DFT results

Ti on the Ni site at the Σ3 (111)[1-10] symmetric tilt grain boundary of CsCl-type NiAl, 7.04 solute atoms per nm² by r²SCAN + Landauer transport (remark: this method missed its lab check on pure metals' clean boundaries; the solute changed the boundary's structure; may not be converged) => additional specific resistance due to the solute 2.91 fΩ m², RA 3.61 fΩ m², average electron reflection coefficient 79.6 %, Landauer conductance per unit area 0.2204 ×10¹⁵ S/m²
Ta substituting for Al at the Σ11 (113)[1-10] symmetric tilt grain boundary in L12 Al3Sc, 0.9 solute atoms per nm² by PBEsol + Landauer transport (remark: the same calculation in r2SCAN missed its lab check on pure metals' clean boundaries; may not be converged) => additional specific resistance due to the solute -0.11 fΩ m², RA 1.61 fΩ m², average electron reflection coefficient 48.0 %, Landauer conductance per unit area 0.2986 ×10¹⁵ S/m²
Ru impurity at the fcc Ir Σ9 (221)[1-10] symmetric tilt GB, substituting for Ir, 2.25 solute atoms per nm² by LAK + Landauer transport (remark: the same calculation in r2SCAN missed its lab check on pure metals' clean boundaries; may not be converged) => additional specific resistance due to the solute 0.023 fΩ m², RA 0.698 fΩ m², average electron reflection coefficient 57.4 %, Landauer conductance per unit area 0.8223 ×10¹⁵ S/m²
W-decorated Σ3(111)/[1-10] coherent twin GB in fcc-Rh, substituting for Rh, 1.33 solute atoms per nm² by r²SCAN + Landauer transport (remark: this method missed its lab check on pure metals' clean boundaries; may not be converged) => additional specific resistance due to the solute 0.0625 fΩ m², RA 0.136 fΩ m², average electron reflection coefficient 23.1 %, Landauer conductance per unit area 1.700 ×10¹⁵ S/m²
Ni at the Σ7 (321)[-111] symmetric tilt grain boundary in bcc Mo, substituting for Mo, 2.69 solute atoms per nm² by r²SCAN + Landauer transport (remark: this method missed its lab check on pure metals' clean boundaries; may not be converged) => additional specific resistance due to the solute 0.175 fΩ m², RA 0.942 fΩ m², average electron reflection coefficient 52.8 %, Landauer conductance per unit area 0.5611 ×10¹⁵ S/m²
Ti at the Σ7 (111) twist grain boundary of fcc Cu, substituting for Cu, 0.86 solute atoms per nm² by LAK + Landauer transport (remark: the same calculation in r2SCAN missed its lab check on pure metals' clean boundaries; the solute changed the boundary's structure; may not be converged) => additional specific resistance due to the solute 0.079 fΩ m², RA 0.184 fΩ m², average electron reflection coefficient 17.0 %, Landauer conductance per unit area 0.9261 ×10¹⁵ S/m²
Sn substituting for Si at the (131) twin boundary in C54 TiSi2, 1.37 solute atoms per nm², with a the shortest axis and c the longest by r²SCAN + Landauer transport (remark: this method missed its lab check on pure metals' clean boundaries; may not be converged) => additional specific resistance due to the solute -0.2 fΩ m², RA 1.74 fΩ m², average electron reflection coefficient 52.1 %, Landauer conductance per unit area 0.2991 ×10¹⁵ S/m²
Sn at the (11-24)[1-100] symmetric tilt boundary in hexagonal close-packed Ru, substituting for Ru, 3.1 solute atoms per nm² by LAK + Landauer transport (remark: the same calculation in r2SCAN missed its lab check on pure metals' clean boundaries; may not be converged) => additional specific resistance due to the solute 0.026 fΩ m², RA 0.775 fΩ m², average electron reflection coefficient 57.8 %, Landauer conductance per unit area 0.7458 ×10¹⁵ S/m²